Within r2SCAN, from the optical spectrum, HgLi2 [P6222, #180] is found to have a plasma frequency of the Drude term of 5.32 eV.
Pr3SrTe4 [Pm-3m, #221] was studied in r2SCAN, from the optical spectrum, where its plasma frequency of the Drude term equals 4.76 eV.
Ni3Ho2Si5 [Ibam, #72] was studied in r2SCAN, from the optical spectrum, where its plasma frequency of the Drude term equals 3.38 eV.
Within r2SCAN, from the optical spectrum, ordered Ta0.75Nb0.25S2 [Imm2, #44] is found to have a plasma frequency of the Drude term of 2.82 eV.